Calculated properties

TcRb2Cl2I4 (space group C2/m, monoclinic), (110) facet, 12.2 Å thick layer by r²SCAN -> electronic density of states near the Fermi level (within about 0.2 eV) 1.432 states/eV per atom
BiSc2Te (space group R-3m, rhombohedral), neutral tellurium-site vacancy (VTe), 28-site supercell, all Δμ = 0 relative to the elemental phases by PET-OMAD-S (machine-learned potential) -> defect formation energy 3.9 eV
Mn2FeSn3 (space group Cmmm), Zn substituting for Sn (site 1 of 2), 1 in 18 by r²SCAN -> electronic density of states near the Fermi level (within about 0.4 eV) 0.529 states/eV per atom, spin polarization near E_F -14.61 %, total spin magnetic moment of the cell 51.6 μ_B, largest local spin magnetic moment μ_spin 3.513 μ_B
InZr4C2S (space group P-6m2, hexagonal), (11-20) facet, 8.4 Å thick layer by r2SCAN+D3(BJ) -> electronic density of states near the Fermi level (within about 0.2 eV) 0.583 states/eV per atom